compound  method  W-L bond length in the reactant (L = leaving ligand, bound through Br) [Å]  total Wiberg-Mayer bond order to the leaving ligand  relaxed bond stiffness (inverse compliance) of the bond being cleaved [N/m]  Q_Bader(L), L = leaving ligand, reactant geometry [e]  unrelaxed electronic dissociation energy [kJ mol⁻¹]
the gas-phase reaction W(NtBu)2Br2 → W(NtBu)2Br + Br  PBE0-D3(BJ)  2.430  0.83  222  -0.52  422
gas-phase reaction WF5Br → WF5 + Br  PBE0-D3(BJ)  2.411  1.05  241  -0.38  378